DFT results

A Si atom (bonded to 1 H at 1.50 Å and 3 Si at 2.32 to 2.36 Å; 4.6 Å from the defect's centre; 0.9 Å into the Si from the interface) at interstitial H (charge +1; 1.3 Å into the Si from the interface) in a stack of Si4O5N2-covered Si(001) was studied in HSE06 (remark: one small model of the interface), where its net charge on Si from ground-state IAO population analysis equals -0.01 e.

A Si atom (bonded to 4 C at 1.88 to 1.91 Å; 3.7 Å from the defect's centre; 1.9 Å into the 4H-SiC from the interface) at interstitial H (charge -1; 5.5 Å into the 4H-SiC from the interface) in a stack of SiO2/4H-SiC(1-100) was studied in HSE06 (remark: one small model of the interface), where its net charge on Si from ground-state IAO population analysis equals 1.06 e.

Within HSE06, a Si atom (bonded to 1 H at 1.47 Å, 1 O at 1.65 Å and 2 Si at 2.28 to 2.31 Å; bonded to the added O; 1.2 Å into the Si from the interface) at interstitial O (charge 0; 0.1 Å into the Si from the interface) in a stack of SiO2 on Si(001) under 1.5% biaxial compression (remark: one small model of the interface) is found to have a net charge on Si from ground-state IAO population analysis of 0.71 e.

Within HSE06, a Si atom (bonded to 1 O at 1.64 Å and 3 Si at 2.33 to 2.42 Å; bonded to the added O; 0.7 Å into the Si from the interface) at a Si dangling bond (backed by three Si) with added OH (charge 0; 0.5 Å into the amorphous HfO2 from the interface) in a stack of HfO2-covered Si(001) (remark: one small model of the interface) is found to have a net charge on Si from ground-state IAO population analysis of 0.54 e.

A Si atom (bonded to 3 N at 1.72 to 1.86 Å and 1 Si at 2.46 Å; 3.5 Å from the defect's centre; 0.3 Å into the amorphous Si3N4 from the interface) at interstitial H (charge +1; 0.4 Å into the Si from the interface) in a stack of Si3N4-covered Si(001) was studied in HSE06 (remark: one small model of the interface), where its net charge on Si from ground-state IAO population analysis equals 1.09 e.

A Si atom (bonded to 2 Si at 2.35 to 2.37 Å and 1 Ge at 2.42 Å; 0.0 Å from the defect's centre; 0.6 Å into the Si0.75Ge0.25 from the interface) at a Si dangling bond (backed by two Si and one Ge) (charge -1; 0.6 Å into the Si0.75Ge0.25 from the interface) in a stack of nitrided SiO2 on Si0.75Ge0.25(110) strained in-plane to match Si was studied in HSE06 (remark: one small model of the interface), where its net charge on Si from ground-state IAO population analysis equals -0.29 e.